- amorphous SiO2 with a methylated surface, used as a model of SiOCH, having 2.8 Si-CH3 and 1.4 OH per square nanometer, reaction [C4H11O3Si]* + Ru(tmm)(CO)3 → [C4H11O3Si]Ru(tmm)(CO)2* + CO (Ru(tmm)(CO)3 = tricarbonyl(trimethylenemethane)ruthenium) at a full inhibitor layer of butyltrihydroxysilane (bound by Si(nBu)(OH)3 → SiC4H11O3* + H*; 2.8 per nm²), 1.45 nm² cell, gas at 10 Pa: transition-state theory on optB88-vdW//r2SCAN+rVV10 (remark: not checked against measurements; an unconfirmed saddle; one patch of a glass that a learned potential made; the slab may have a lower form; with estimated vibrations) Arrhenius parameter Ea for the rate constant from the adsorbed state at 250 °C 1.81 eV, log10(k/s⁻¹) from the adsorbed state at 250 °C -4.4, log10(k_−1/s⁻¹) for the reverse step at 250 °C 8.3, log10 of the reactive uptake coefficient at 250 °C -15.1
- beta-Si3N4 (0001) with 6.0 OH and 6.0 NH groups per nm², reaction O-H* + HfCp2Me2 → O-Hf(C5H5)2Me* + CH4 (HfCp2Me2 = bis(cyclopentadienyl)dimethylhafnium), 1.50 nm² cell, gas at 10 Pa: transition-state theory on rev-vdW-DF2//r2SCAN+rVV10 (remark: this method missed its lab check on sticking probabilities; the slab has a lower form) Arrhenius parameter Ea for the rate constant from the adsorbed state at 250 °C 0.27 eV, log10(k/s⁻¹) from the adsorbed state at 250 °C 9.3, log10(k_−1/s⁻¹) for the reverse step at 250 °C -9.1, log10 of the reactive uptake coefficient at 250 °C -3.8
- pristine W(110), reaction Mo(NMe2)4 → C8H23MoN4* + H* (by C-H scission; Mo(NMe2)4 = tetrakis(dimethylamido)molybdenum) at a full inhibitor layer of acetylacetone (enol) (bound by Hacac → C5H7O2* + ½ H2; 2.7 per nm²), less one molecule per cell,, 1.48 nm² cell, gas at 10 Pa: transition-state theory on rev-vdW-DF2//r2SCAN+rVV10 (remark: not checked against measurements; an unconfirmed saddle; its electronic state is in doubt; with estimated vibrations) Arrhenius parameter Ea for the rate constant from the adsorbed state at 250 °C 0.54 eV, log10(k/s⁻¹) from the adsorbed state at 250 °C 3.4
- amorphous Al2O3 with 7.2 OH per nm², reaction O-H* + WF6 → O-WF5* + HF at a full inhibitor layer of acetic acid (bound by AcOH + OH* → C2H3O2* + H2O; 5.4 per nm²), 1.11 nm² cell, gas at 10 Pa: transition-state theory on rev-vdW-DF2//r2SCAN+rVV10 (remark: not checked against measurements; an unconfirmed saddle; one patch of a glass that a learned potential made; the reference layer relaxed to a lower form; the slab has a lower form; with estimated vibrations) Arrhenius parameter Ea for the rate constant from the adsorbed state at 400 °C 2.57 eV, log10(k/s⁻¹) from the adsorbed state at 400 °C -6.0, log10 of the reactive uptake coefficient at 400 °C -22.4
- pristine Ru(0001), reaction Ru(tmm)(CO)3 → Ru(tmm)(CO)2* + CO* (Ru(tmm)(CO)3 = tricarbonyl(trimethylenemethane)ruthenium) at a full inhibitor layer of HCOOH (bound by HCOOH → CHO2* + ½ H2; 7.6 per nm²), 1.57 nm² cell, gas at 10 Pa: transition-state theory on r2SCAN+rVV10 (remark: not checked against measurements; the inhibitors move aside, over an unknown barrier; with estimated vibrations) Arrhenius parameter Ea for the rate constant from the adsorbed state at 250 °C 2.22 eV, base-10 logarithm of the Arrhenius A factor for reaction from the adsorbed precursor state in s⁻¹ at 250 °C 12.5, log10(k/s⁻¹) from the adsorbed state at 250 °C -9.0, log10(k_−1/s⁻¹) for the reverse step at 250 °C -4.2, log10 of the reactive uptake coefficient at 250 °C -21.7